Simulation summary

TASK gives a V_O–S pair near the orthorhombic Hf0.5Zr0.5O2(100)/amorphous SiO2 heterointerface (0.7 Å into the orthorhombic Hf0.5Zr0.5O2 from interface 1) (remark: one site in one model; shallow levels aren't counted; the defect moves or rebonds away from this site; includes a wider rearrangement of the stack; a more oxidized form may be more stable) a stable charge with the Fermi level at the VBM of orthorhombic Hf0.5Zr0.5O2 of 6 e and a stable charge with the Fermi level at the CBM of orthorhombic Hf0.5Zr0.5O2 of 0.00 e.